DFT results

Task: estimate the RPBE//rev-vdW-DF2 result for SiHCl2* -> SiCl2* + H* on PtSi(011) with Si termination, in the b < a < c setting (remark: not checked against measurements).
Answer: ΔE_rxn (species adsorbed separately) -0.15 eV

Task: estimate the HSE06//r²SCAN+rVV10 result for the removal of one surface atom as SiI(g) on Si(100)-(2×1) passivated with one H per dimer atom, in which 1.7 H/nm² have been swapped for I (cell area 1.18 nm²) (remark: not checked against measurements; an upper bound).
Answer: removal energy at the easiest site found, with any ligands taken from the surface 6.21 eV

Q: What does r²SCAN+rVV10 give for ruthenium (0001) surface, bare before adsorption, with 7.9 × 10¹⁴ Br atoms/cm² adsorbed (cell area 0.76 nm²) (remark: this method missed its lab check on level shifts)?
A: The work function (WF) is 5.12 eV and the modification-induced work function change, ΔΦ is 0.04 eV.

Task: estimate the HISS result for an O2_i molecule in a-In-Ga-Zn-O at an In:Ga:Zn atomic ratio of 1:1:2 (E_F at the conduction band minimum, O2 gas reservoir, average for sites adjoining voids) (remark: a learned potential made the glass; not checked against measurements, and a related check on crystals missed; without dispersion).
Answer: formation energy of the defect in the 0 charge state 0.89 eV, formation energy of the defect in the -1 charge state -0.11 eV and formation energy of the defect in the -2 charge state -1.04 eV

Q: What does RPBE//r²SCAN+rVV10 give for the reaction OH(surface) + 1/2 F2(g) → F(surface) + 1/2 O2(g) + 1/2 H2(g) on hydroxylated monoclinic HfO2(001), with 7.6 bridging OH per nm², after replacing 1.9 OH per nm² by F (1.05 nm² cell) (remark: not checked against measurements)?
A: The mean reaction energy between zero coverage and this coverage is -0.90 eV.

Task: estimate the ωB97X-D3(BJ) result for the gas-phase reaction HCl + Si(OH)3(Si(OH)3) → SiH(OH)3 + SiCl(OH)3 (second reactant: a molecular model of an oxygen vacancy, which is an Si-Si bond; surface modeled: silica).
Answer: H–Cl interatomic distance for the bond that reacts in the first reactant 1.28 angstrom, H–Cl Mayer bond order in the first reactant (reacting bond) 0.99, length of the reacting Si–Si bond in the second reactant 2.32 angstrom, MBO(Si–Si) for the reacting bond in the second reactant 0.88 and q(Si) (Hirshfeld, reacting atom of reactant 2) 0.42 e

Q: What does HSE06 give for Ga on Si's site next to a vacancy of Si in zinc-blende SiGe (F-43m) (an ordered alloy, in its lowest form at each charge) (remark: not checked against measurements)?
A: The algebraically smallest eigenvalue of P_ij, the elastic dipole tensor, in the 0 charge state (positive if the crystal expands) is -12.9 eV, the second-largest principal component of the elastic dipole tensor for charge state 0 (positive if the defect expands the lattice) is -2.5 eV and the largest eigenvalue of the defect force-dipole tensor at charge 0 (positive when the defect expands the lattice) is 2.6 eV.

Task: estimate the TASK on r²SCAN geometries result for InGaZnO4 (R3m) with [Be_Zn] = 7.7×10²⁰ cm⁻³ (6.25% of all Zn sites) (layered Ga/Zn ordering, periodically repeated neutral impurities, r2SCAN lattice of the pure host crystal, spin-orbit coupling not included) (remark: not checked against measurements).
Answer: number of delocalized host-band carriers per dopant atom 0.00